First-principles data

The C_O-La_Al associate in corundum (Al2O3) (charge +1, spin 1/2, about C1 symmetry, nucleus: Al with 6 O at 1.83 to 2.03 Å, 2.53 Å from the atom with the most spin) was studied in DD-PBE0 on HSE06 geometries (remark: this charge is never the stable one; the sign means little, as η is near 1), where its quadrupole coupling constant C_Q(²⁷Al) equals 2.15 MHz. Within PBEsol on HSE06 geometries, the Mg_Al-S_N associate in wurtzite AlN (charge +1, spin 1/2, about Cs symmetry, nucleus: Al with 4 N at 1.87 to 1.90 Å, 1.9 Å from the atom with the most spin, mean of 2 alike) (remark: the sign means little, as η is near 1) is found to have a quadrupole coupling constant C_Q(²⁷Al) of 2.87 MHz. The Al_Ti-F_O associate in tetragonal SrTiO3 (charge +1, spin 1/2, on the O site with 4 Sr and 2 Ti at a mean 2.49 Å, about C1 symmetry, nucleus: Al with 5 O at 1.87 to 1.88 Å and 1 F at 2.00 Å, part of the defect, 1.87 Å from the atom with the most spin) was studied in DD-PBE0 on HSE06 geometries (remark: some of the distortion may be the host's own), where its quadrupole coupling constant C_Q(²⁷Al) equals 7.09 MHz and its site spin magnetisation (Voronoi-cell integration) equals -0.010 electrons. The Al_Ge-Al_Ge associate in α-quartz GeO2 (charge -1, spin 1/2, about C1 symmetry, nucleus: Al with 4 O at 1.72 to 1.83 Å, part of the defect, 1.83 Å from the atom with the most spin, mean of 2 alike) was studied in HSE06 hybrid DFT, where its quadrupole coupling constant C_Q(²⁷Al) equals 10.1 MHz, its asymmetry of the EFG tensor equals 0.34, its site spin magnetisation (Voronoi-cell integration) equals -0.005 electrons, its net s-electron spin within the atom's projector augmented-wave sphere equals -0.003 electrons and its PAW-sphere p spin population of the atom equals -0.006 electrons. The Al_Zr-La_Zr associate in monoclinic ZrO2 [#14] (charge -1, spin 1/2, about C1 symmetry, nucleus: Al with 6 O at 1.86 to 2.16 Å, part of the defect, 1.88 Å from the atom with the most spin) was studied in r2SCAN on HSE06 geometries (remark: this charge is never the stable one), where its quadrupole coupling constant C_Q(²⁷Al) equals -3.80 MHz and its site spin magnetisation (Voronoi-cell integration) equals -0.004 electrons. Within HSE06 hybrid DFT, the Al_Si-B_Si associate in β-SiC (3C polytype, charge -1, spin 1/2, about Cs symmetry, nucleus: Al with 4 C at 1.96 to 2.12 Å, part of the defect, 2.12 Å from the atom with the most spin) is found to have a quadrupole coupling constant C_Q(²⁷Al) of 13.1 MHz, an asymmetry of the EFG tensor of 0.20, a site spin magnetisation (Voronoi-cell integration) of 0.064 electrons, a net s-electron spin within the atom's projector augmented-wave sphere of -0.001 electrons, a PAW-sphere p spin population of the atom of 0.034 electrons and a d-projected spin magnetization within the atom's PAW sphere of 0.011 electrons. Within DD-PBE0 on HSE06 geometries, the Al_Hf-W_Hf associate in ordered Hf0.5Zr0.5O2 [#7] (polar orthorhombic phase, Hf and Zr in alternate (001) planes, charge -1, spin 1, about C1 symmetry, nucleus: Al with 6 O at 1.89 to 2.13 Å, part of the defect, 3.72 Å from the atom with the most spin) is found to have a quadrupole coupling constant C_Q(²⁷Al) of 2.42 MHz and a site spin magnetisation (Voronoi-cell integration) of 0.003 electrons. The Al_Ga-Be_Ga associate in wurtzite GaN [#186] (charge 0, spin 1/2, about Cs symmetry, nucleus: Al with 4 N at 1.88 to 1.90 Å, part of the defect, 1.89 Å from the atom with the most spin) was studied in PBEsol on HSE06 geometries, where its quadrupole coupling constant C_Q(²⁷Al) equals 3.93 MHz and its site spin magnetisation (Voronoi-cell integration) equals 0.001 electrons. Within r2SCAN on HSE06 geometries, the Al_La-H_i associate in hexagonal La2O3 [#164] (charge 0, spin 1/2, about C1 symmetry, nucleus: Al with 4 O at 1.79 to 1.80 Å, part of the defect, 4.08 Å from the atom with the most spin) (remark: this charge is never the stable one; the cell is far too small for this state) is found to have a quadrupole coupling constant C_Q(²⁷Al) of 6.80 MHz and a site spin magnetisation (Voronoi-cell integration) of 0.003 electrons.